Computed values

amorphous SiO2 with 4.1 OH per nm², Hf atom (in HfI2; bonded to 2 I, and to 2 O of the surface) of the adsorbed product of the step O-H* + O-HfI3* → (O)2HfI2* + HI (earlier: HfI4 binds at O-H and loses I as HI), coverage 0.69 per nm² by r2SCAN on r2SCAN+rVV10 geometries (remark: one small patch, and a learned potential made the glass; the surface is metastable, as it has a lower form; the product may have lower forms) => net Bader charge of the hafnium atom in the ground state 2.32 e, Bader charge on Hf in the core-hole state, including the charge of the hole 2.26 e, extra electrons in the adsorbate's Bader volumes with the core hole relative to the ground state (overestimate of charge transfer) 0.37